Simulation summary

| Compound | Space group | Theory | Atomic volume [Å^3/atom] |
|---|---|---|---|
| Ir2RhPt | Pmm2 | PET-OMat-S (machine-learned potential) | 14.6 |